Computed values

Compound & Space group & Case & Theory & Remark & Result & experiment \\
\hline
CuBSe$_{2}$ & P$\bar{4}$m2 & - & DFT-r2SCAN & - & net magnetization 0.00 μB/atom & - \\
(0001)-oriented ilmenite-type LiNbO$_{3}$ surface & - & - & DFT-r2SCAN & - & ionization potential 7.01 eV & - \\
MgSnN$_{2}$ & P$\bar{4}$m2 & wavelength: 470, thickness: 500, diameter: 20, bias: 1.2, gap: HSE06, bands: semilocal & a photodiode's simulation (drift-diffusion, with HSE06's gap and AMSET on r2SCAN's bands) & - & photodetector bandwidth 35.15 GHz; quantum efficiency at a wavelength of 470 nm 98 %; bandwidth-efficiency product 34.34 GHz; saturation current density J$_{sat}$ 7953.4 A/cm² & - \\
Tl$_{2}$HgS$_{2}$ & Pnnm & - & a learned potential, harmonic, on a structure that the potential relaxed and DFT didn't & - & lowest Γ-point optical phonon frequency from a machine-learned potential (negative if imaginary) 13 cm-1; highest Γ-point phonon frequency without LO-TO splitting (machine-learning potential) 357 cm-1; lowest vibrational wavenumber among modes that double the unit cell (machine-learned force field, negative when imaginary) 9 cm-1; frequency of the most unstable phonon mode with a machine-learned interatomic potential (negative, or 0 if all modes are stable) 0 cm-1; upper limit of the phonon spectrum predicted by an ML potential 377 cm-1; mean phonon frequency ⟨ω⟩ (MLIP) 121 cm-1 & - \\
MnPdTe & Pnma & - & DFT-r2SCAN & - & atomic volume 20.2 Å³ per atom & - \\
Li$_{3}$Zr$_{2}$NbIrPt$_{2}$Ga$_{3}$ & Imm2 & - & DFT-r2SCAN & - & E$_{f}$ -0.82 eV per atom & - \\
Cu$_{2}$MgGeTe$_{4}$ & I$\bar{4}$2m & temperature: 300 & Boltzmann equation in r2SCAN & - & isotropic average of the lattice thermal conductivity tensor at 300 K (Boltzmann transport, r2SCAN meta-GGA) 6.38 W m-1 K-1; minimum over directions of the lattice thermal conductivity κ$_{l}$ at 300 K from r2SCAN Boltzmann transport 5.53 W m-1 K-1; max-to-min anisotropy ratio of the phonon thermal conductivity at 300 K from r²SCAN BTE calculations 1.23; ⟨Γ/ω⟩ (phonon BTE, r2SCAN, 300 K) 1.37 %; r2SCAN BTE coherent share of κ$_{lat}$ at 300 K 1.29 % & - \\
(1 0 0)-oriented Sr$_{5}$Ge$_{2}$N$_{6}$ surface & C2/c & - & DFT-r2SCAN & - & surface energy γ 0.78 J/m² & - \\
LuSc5Ag6Sb8 & R3m & no spin & r2SCAN+rVV10 & - & E$_{f}$ -0.57 eV per atom & - \\
Ba2HfNbO6 & Fm-3m & - & DFT-PBEsol & - & bulk elastic modulus 178 GPa & - \\
CdZnS2 & P-4m2 & - & DFT-r2SCAN & - & crystallographic density D$_{x}$ 4.50 g/cm³; signed distance to the hull of all other phases (positive above) 20 meV atom⁻¹; E$_{coh}$ per atom 2.99 eV per atom & - \\
ordered Ge$_{0.75}$Si$_{0.25}$S$_{2}$ & I$\bar{4}$ & - & DFT-r2SCAN & - & electronic dielectric permittivity ε$_{el}$ (r2SCAN meta-GGA) 5.12 & - \\
Cu$_{2}$Te & P$\bar{3}$m1 & - & r2SCAN+rVV10 & - & E$_{f}$ -0.04 eV per atom & Cu2Te (phase not stated): formation enthalpy = -41.8 kJ/mol (298.15 K) \\
Mn$_{2}$Ru$_{6}$N & P$\bar{3}$m1 & - & DFT-r2SCAN & - & atomic volume 12.4 Å³ per atom & - \\
(0001)-oriented Re$_{3}$H surface & R$\bar{3}$c & - & DFT-r2SCAN & - & surface energy γ 1.77 J/m² & - \\
AlB$_{3}$N$_{4}$ & P$\bar{4}$3m & temperature: 300 & Boltzmann equation in r2SCAN & - & isotropic average of the lattice thermal conductivity tensor at 300 K (Boltzmann transport, r2SCAN meta-GGA) 127.16 W m-1 K-1; smallest principal value of the lattice thermal conductivity tensor at 300 K calculated with the r²SCAN functional 127 W m-1 K-1; max-to-min anisotropy ratio of the phonon thermal conductivity at 300 K from r²SCAN BTE calculations 1.00; ⟨Γ/ω⟩ (phonon BTE, r2SCAN, 300 K) 0.25 %; r2SCAN BTE coherent share of κ$_{lat}$ at 300 K 0.37 % & - \\
YThSb2 & I41/amd & spin-orbit: if heavy & the Boltzmann equation for a metal (r2SCAN, scaled by Ziman's formula, with PBEsol's spin-orbit correction) & - & electrical resistivity due to phonon scattering at 77 K in the Ziman approximation, using r2SCAN with any correction for spin-orbit interaction 4.03 μΩ·cm & - \\
HfSn$_{3}$O$_{8}$ & Pmmm & temperature: 300 & Boltzmann equation in r2SCAN & - & r2SCAN direction-averaged lattice thermal conductivity κ$_{L}$ at 300 K 31.7 W m-1 K-1; minimum over directions of the lattice thermal conductivity κ$_{l}$ at 300 K from r2SCAN Boltzmann transport 24.80 W m-1 K-1; max-to-min anisotropy ratio of the phonon thermal conductivity at 300 K from r²SCAN BTE calculations 1.79; ⟨Γ/ω⟩ (phonon BTE, r2SCAN, 300 K) 0.87 %; r2SCAN BTE coherent share of κ$_{lat}$ at 300 K 1.09 % & - \\
(2 0 1)-oriented orthorhombic Co$_{2}$P surface & - & - & DFT-r2SCAN & - & surface energy γ 2.00 J/m² & - \\
Dy$_{9}$S$_{8}$F$_{11}$ & Imm2 & - & DFT-HSE06 & 4f levels left out & calculated E$_{gap}$ 2.18 eV & - \\
(0001)-oriented Pt$_{5}$Al$_{2}$O$_{4}$ surface & R3m & - & DFT-r2SCAN & - & WF 4.64 eV & - \\
SrB2O4 & Pbcn & - & DFT-r2SCAN & - & crystallographic density D$_{x}$ 3.34 g/cm³; signed distance to the hull of all other phases (positive above) 7 meV atom⁻¹; E$_{coh}$ per atom 6.56 eV per atom & - \\
CsSr$_{2}$LaNi$_{8}$P$_{8}$ & P4mm & - & DFT-r2SCAN & - & shear modulus 39 GPa; E 100 GPa & - \\
ZnGe$_{3}$Sb$_{2}$ & P$\bar{4}$2$_{1}$m & - & DFT-HSE06 & - & calculated E$_{gap}$ 0.00 eV & - \\
NaSi2N3 & Cmc21 & gap: HSE06, wavelength: 589, thickness: 500 & r2SCAN+rVV10 with independent particles and HSE06's gap, at long wavelengths & - & long-wavelength refractive index (IPA) 1.93; independent-particle birefringence Δn in the long-wavelength limit 0.051 & - \\
Al2CO & I-42d & - & DFT-HSE06 & - & atomic volume 11.1 Å³ per atom & - \\
NaLiCdTe2 & P3m1 & - & r2SCAN+rVV10 & - & crystallographic density D$_{x}$ 4.70 g/cm³; E$_{coh}$ per atom 2.73 eV per atom & - \\
Co$_{3}$Mn$_{7}$O$_{11}$ & P2$_{1}$ & - & r2SCAN+U & - & calculated E$_{gap}$ 0.78 eV & - \\
ZnS & P4$_{2}$/mnm & temperature: 300 & DFT-HSE06 & - & lattice thermal conductivity (LTC) along the highest-LTC direction, HSE06-BTE, 300 K 21.45 W m-1 K-1; mean lattice contribution to the thermal conductivity at 300 K with all elements monoisotopic (Boltzmann equation, HSE06) 18.71 W m-1 K-1; four-phonon scattering rate normalized to the total rate for heat-carrying phonons at 300 K (BTE at the HSE06 level) 17.0 %; κ-weighted median phonon MFP (HSE06, BTE, 300 K) 254.2 nm; 300 K lattice thermal conductivity (LTC) along a from the Peierls–Boltzmann equation using HSE06 16.07 W m-1 K-1; HSE06 phonon thermal conductivity in the b direction at 300 K from Boltzmann transport theory 16.07 W m-1 K-1 & ZnS (wurtzite, P63mc): thermal conductivity = 27 W/(m K) (in the basal plane) \\
La4In2O9 & P21/c & temperature: 300 & Boltzmann equation in PET-MAD, on a structure that the potential relaxed and DFT didn't & - & relative coherence contribution to the lattice thermal conductivity at 300 K (BTE, machine-learned potential) 55.11 %; 4-phonon scattering normalised by total scattering for heat-transporting modes at 300 K (phonon Boltzmann equation, MLFF) 11.6 %; κ-weighted median phonon MFP (MLIP, BTE, 300 K) 10.1 nm; phonon thermal conductivity along a at 300 K from the BTE with MLIP force constants 0.95 W m-1 K-1; lattice thermal conductivity along the b axis at 300 K from the Boltzmann transport equation with a machine-learning potential 0.87 W m-1 K-1; lattice thermal conductivity along [001] at 300 K obtained by solving the BTE with MLIP force constants 0.88 W m-1 K-1 & - \\
Cs$_{2}$WO$_{2}$Cl$_{2}$F$_{2}$ & Imm2 & temperature: 300 & Boltzmann equation in PET-MAD, on a structure that the potential relaxed and DFT didn't & - & phonon ⟨Γ/ω⟩ at 300 K (MLIP, BTE) 32.60 % & - \\
Fe$_{2}$OsTe$_{6}$ & P$\bar{3}$1m & temperature: 300 & DFT-r2SCAN & - & highest principal lattice thermal conductivity (LTC) at 300 K from an r2SCAN phonon BTE calculation 12.17 W m-1 K-1; direction-averaged phonon thermal conductivity of the isotopically pure crystal at 300 K from the Boltzmann transport equation with r2SCAN 11.48 W m-1 K-1; 4ph scattering rate Γ$_{4ph}$ normalised by the total rate for heat-carrying modes at 300 K (BTE with r2SCAN force constants) 4.8 %; thermal-conductivity-weighted median phonon mean free path at 300 K from r2SCAN BTE calculations 66.1 nm; κ$_{lat}$ along the a axis at 300 K from the phonon Boltzmann equation in r2SCAN 9.95 W m-1 K-1; κ$_{ph}$(300 K) parallel to b from the Peierls–Boltzmann equation at the r²SCAN level 9.95 W m-1 K-1 & - \\